Computed values

cesium silver yttrium bromide Cs2AgYBr6 [Fm-3m]
functional: HSE06
net magnetization: 0.00 μ_B/atom

tin germanide SnGe3 [P-4m2]
functional: r2SCAN+rVV10
net magnetization: 0.00 μ_B/atom

vacancy-ordered double perovskite SnRb2Cl6 [Fm-3m]
functional: r2SCAN
net magnetization: 0.00 μ_B/atom

lithium niobium oxide LiNb2O5 [P-1]
functional: r2SCAN
remark: the magnetic order is undecided
net magnetization: 0.12 μ_B/atom